Within PET-OMat-S (machine-learned potential), Ga₂NiPd [P4/mmm] is found to have a Hill shear modulus of 34.39 GPa, a polycrystalline Young's modulus (Hill) of 95.15 GPa, an elastic modulus C11 of 159.8 GPa, an elastic modulus C12 of 121.5 GPa, an elastic modulus C13 of 125.9 GPa and an elastic modulus C33 of 158.0 GPa.
ordered Hg₀.₂Zn₀.₈S₀.₂Se₀.₈ [I-4m2] was studied in Stillinger-Weber (force field), where its Hill shear modulus equals 26.42 GPa, its polycrystalline Young's modulus (Hill) equals 69.90 GPa, its elastic modulus C11 equals 99.13 GPa, its elastic modulus C12 equals 42.84 GPa, its elastic modulus C13 equals 52.85 GPa and its elastic modulus C33 equals 96.87 GPa.
In₂Cu₂Co [P3m1] was studied in PBEsol+SOC, where its D(E) averaged from about 0.2 eV below to about 0.2 eV above EF equals 0.738 states/eV per atom and its maximum absolute site-resolved orbital moment m_orb equals 0.070 μB.
Within GFN1-xTB (tight binding), ordered Sn₀.₂₅Ge₀.₆₂₅Si₀.₁₂₅ [P3m1] (+1.5% uniaxial deformation along [0001]) (remark: without LO-TO splitting) is found to have a highest Γ-point phonon frequency of 362 1/cm.